r2SCAN run on Ba3CeRe2N8 in P-3m1 finished: m*_DOS (electrons) = 30 mₑ, electron effective density of states (Nc) at 300 K = 4.1e+21 cm⁻³, energy distance from the lowest conduction band to the next = 0.00 eV, hole eff. mass = 1.4 mₑ, valence band DOS mass = 3.9 mₑ, N_V (300 K) = 1.9e+20 cm⁻³
r2SCAN run on La6Rh2C in P21/c finished: carbon 2p occupation number per atom = 3.1, band center ε_2p − E_F of occupied C states = -1.94 eV